DFT results

V₂Cu₃Sb₄ (P6₃/mmc), no spin by r2SCAN => modulus of elasticity in shear 54.5 GPa, Young's modulus of elasticity 141 GPa
ordered Ge₀.₇₅Si₀.₂₅Te (R3m) by r2SCAN+rVV10 => modulus of elasticity in shear 30 GPa, Young's modulus of elasticity 71 GPa